Simulation summary

- β-Si3N4, antimony substitutional on nitrogen, charge -3, spin 1/2, on the N site with 3 Si at a mean 1.74 Å, about C1 symmetry, nucleus: Sb with 3 Si at 2.39 to 2.69 Å, part of the defect and with the most spin: r²SCAN on HSE06 geometries (remark: this charge is never the stable one; the isotropic part lacks core polarization; in a test radical the isotropic part was over 25% off the all-electron value) ¹²¹Sb isotropic hyperfine parameter a -217 MHz, anisotropic HFCC A_dip(¹²¹Sb) (with A∥ = A_iso + 2A_dip) 264 MHz
- diamond cubic Si (Fd-3m, #227), defect pair of a substitutional antimony atom and the carbon interstitial, charge 0, spin 1/2, about Cs symmetry, nucleus: Sb with 4 Si at 2.57 to 2.67 Å, part of the defect, 3.29 Å from the atom with the most spin: PBEsol on HSE06 geometries (remark: the isotropic part lacks core polarization; in a test radical the isotropic part was over 25% off the all-electron value) ¹²¹Sb isotropic hyperfine parameter a 466 MHz, anisotropic HFCC A_dip(¹²¹Sb) (with A∥ = A_iso + 2A_dip) -10.8 MHz
- wurtzite GaN, antimony substitutional on nitrogen, charge +2, spin 1, about C1 symmetry, nucleus: Sb with 4 Ga at 2.44 to 2.55 Å, part of the defect and with the most spin: HSE06 (remark: the ground state is unsure; the isotropic part lacks core polarization) ¹²¹Sb isotropic hyperfine parameter a -94.5 MHz, anisotropic HFCC A_dip(¹²¹Sb) (with A∥ = A_iso + 2A_dip) -212 MHz